DFT results

Hf2Zr3C5 (space group R-3m) | RPBE (remark: doubtful: it includes the strain energy of another functional's geometry) | formation enthalpy -0.97 eV per atom
Mg3S2Se (space group P-3m1), +2% biaxial strain in the (11-20) plane | PET-MAD-S 1.6 (machine-learned potential) | mean atomic volume 19.1 Å3/atom